{"formula": "As₂CaMgZn", "sg": "P2/m", "xc": "DFT (r2SCAN)", "D_calc [g/cm³]": 4.22, "E_compound − E_competing phases [meV atom⁻¹]": 6, "cohesive energy (E_coh) [eV atom⁻¹]": 3.17}
{"formula": "B₆ReU₂", "sg": "Pbam", "xc": "DFT (r2SCAN)", "cell volume per atom [Å³/atom]": 10.8}